a-InGaZnO (In:Ga:Zn = 1:4:1), O atom (neighbours Ga at 1.84 Å (which has 4 O), Ga at 1.87 Å (4 O), Ga at 2.04 Å (6 O)), defect-free, quenched sample 3, 1 eV broadening, energy scale calibrated to ZnO's measured peak | r²SCAN with a full core hole (remark: not checked against measurements; a learned potential made the glass) | peak cross-section of the O K-edge absorption (1st of 2 peaks) 1.38 Mb | peak cross-section of the O K-edge absorption (2nd of 2 peaks) 0.80 Mb
amorphous Ga-Zn oxide (Ga:Zn = 1:1), O atom (neighbours Ga at 1.88 Å (which has 4 O), Zn at 1.94 Å (4 O), Zn at 1.95 Å (4 O), Ga at 2.32 Å (5 O)), defect-free, quenched sample 5, 1 eV broadening, energy scale calibrated to ZnO's measured peak | r²SCAN with a full core hole (remark: not checked against measurements; a learned potential made the glass) | peak cross-section of the O K-edge absorption (1st of 3 peaks) 1.40 Mb | peak cross-section of the O K-edge absorption (2nd of 3 peaks) 0.56 Mb | peak cross-section of the O K-edge absorption (3rd of 3 peaks) 0.65 Mb
amorphous GaZnO_x (Ga/Zn = 2/1), mean spectrum of 8 random O atoms, defect-free, quenched sample 1, 1 eV broadening, energy scale calibrated to ZnO's measured peak | r²SCAN with a full core hole (remark: not checked against measurements; a learned potential made the glass) | peak cross-section of the O K-edge absorption (the only peak) 1.11 Mb
a-InGaZnO₄ model prepared by cooling at 270 K/ps, O atom (neighbours Ga at 1.85 Å (which has 4 O), Ga at 1.85 Å (4 O), In at 2.26 Å (5 O); 2.37 Å from the defect) at an O vacancy (charge +2; the missing O was bonded to 2 Ga and 1 Zn; nearest metals Ga at 2.1 Å, Ga at 2.7 Å, Zn at 2.7 Å, Ga at 3.4 Å and Zn at 3.9 Å), 1 eV broadening, energy scale calibrated to ZnO's measured peak | LAK with a full core hole on r²SCAN geometries (remark: not checked against measurements; a learned potential made the glass) | peak cross-section of the O K-edge absorption (1st of 2 peaks) 1.17 Mb | peak cross-section of the O K-edge absorption (2nd of 2 peaks) 0.55 Mb
amorphous InGaO_x (In/Ga = 1/2), O atom (neighbours Ga at 1.87 Å (which has 4 O), Ga at 1.95 Å (6 O), In at 2.14 Å (5 O)), defect-free, quenched sample 7, 1 eV broadening, energy scale calibrated to ZnO's measured peak | LAK with a full core hole on r²SCAN geometries (remark: not checked against measurements; a learned potential made the glass) | peak cross-section of the O K-edge absorption (1st of 3 peaks) 1.16 Mb | peak cross-section of the O K-edge absorption (2nd of 3 peaks) 0.69 Mb | peak cross-section of the O K-edge absorption (3rd of 3 peaks) 0.48 Mb
amorphous GaZnO_x (Ga/Zn = 1/5), O atom (neighbours Zn at 2.01 Å (which has 4 O), Zn at 2.01 Å (4 O), Zn at 2.02 Å (4 O), Zn at 2.06 Å (4 O)), defect-free, quenched sample 4, 1 eV broadening, energy scale calibrated to ZnO's measured peak | r²SCAN with half a core hole (remark: not checked against measurements; a learned potential made the glass) | peak cross-section of the O K-edge absorption (1st of 4 peaks) 1.23 Mb | peak cross-section of the O K-edge absorption (2nd of 4 peaks) 1.20 Mb | peak cross-section of the O K-edge absorption (3rd of 4 peaks) 0.51 Mb | peak cross-section of the O K-edge absorption (4th of 4 peaks) 0.41 Mb
amorphous In-Ga-Zn oxide (In:Ga:Zn = 2:3:1), O atom (neighbours Zn at 1.89 Å (which has 4 O), Ga at 2.06 Å (5 O), In at 2.12 Å (6 O), In at 2.14 Å (6 O)), defect-free, quenched sample 1, rearranged to a lower form, 1 eV broadening, energy scale calibrated to ZnO's measured peak | LAK with a full core hole on r²SCAN geometries (remark: not checked against measurements; a learned potential made the glass) | peak cross-section of the O K-edge absorption (1st of 4 peaks) 1.00 Mb | peak cross-section of the O K-edge absorption (2nd of 4 peaks) 0.73 Mb | peak cross-section of the O K-edge absorption (3rd of 4 peaks) 0.77 Mb | peak cross-section of the O K-edge absorption (4th of 4 peaks) 0.64 Mb
amorphous In-Ga-Zn oxide (In:Ga:Zn = 1:3:2), O atom (neighbours Ga at 1.84 Å (which has 4 O), Zn at 1.98 Å (4 O), Ga at 2.01 Å (5 O), Zn at 2.16 Å (5 O)), defect-free, quenched sample 6, 1 eV broadening, energy scale calibrated to ZnO's measured peak | r²SCAN with half a core hole (remark: not checked against measurements; a learned potential made the glass) | peak cross-section of the O K-edge absorption (1st of 3 peaks) 1.52 Mb | peak cross-section of the O K-edge absorption (2nd of 3 peaks) 0.66 Mb | peak cross-section of the O K-edge absorption (3rd of 3 peaks) 0.54 Mb
amorphous In-Ga-Zn oxide (In:Ga:Zn = 10:1:1), O atom (neighbours Ga at 1.85 Å (which has 4 O), Zn at 2.07 Å (5 O), In at 2.12 Å (4 O); 3.01 Å from the defect) at an O vacancy (charge 0; the missing O was bonded to 3 In and 1 Ga; nearest metals Ga at 1.7 Å, In at 1.9 Å, In at 2.4 Å, In at 2.9 Å and In at 3.5 Å), 1 eV broadening, energy scale calibrated to ZnO's measured peak | r²SCAN with half a core hole (remark: not checked against measurements; a learned potential made the glass) | peak cross-section of the O K-edge absorption (1st of 3 peaks) 1.11 Mb | peak cross-section of the O K-edge absorption (2nd of 3 peaks) 1.11 Mb | peak cross-section of the O K-edge absorption (3rd of 3 peaks) 0.55 Mb
amorphous In-Ga oxide (In:Ga = 1:5), O atom (neighbours Ga at 1.85 Å (which has 5 O), Ga at 1.87 Å (4 O), Ga at 1.98 Å (5 O)), defect-free, quenched sample 5, 1 eV broadening, energy scale calibrated to ZnO's measured peak | r²SCAN with a full core hole (remark: not checked against measurements; a learned potential made the glass) | peak cross-section of the O K-edge absorption (1st of 2 peaks) 1.01 Mb | peak cross-section of the O K-edge absorption (2nd of 2 peaks) 0.76 Mb
amorphous InGaO_x (In/Ga = 3/1), O atom (neighbours Ga at 1.90 Å (which has 4 O), Ga at 1.96 Å (6 O), In at 2.08 Å (5 O)), defect-free, quenched sample 7, 1 eV broadening, energy scale calibrated to ZnO's measured peak | r²SCAN with half a core hole (remark: not checked against measurements; a learned potential made the glass) | peak cross-section of the O K-edge absorption (1st of 2 peaks) 0.75 Mb | peak cross-section of the O K-edge absorption (2nd of 2 peaks) 1.69 Mb